Simulation summary

Formula	Symmetry	Method	Volume [Å³ per atom]
CuF<sub>2</sub>MgO	P2/m, monoclinic	DFT-r2SCAN	10.7
B<sub>4</sub>Cr<sub>2</sub>H<sub>3</sub>Li<sub>2</sub>O<sub>12</sub>	P1, triclinic	r2SCAN+U	8.5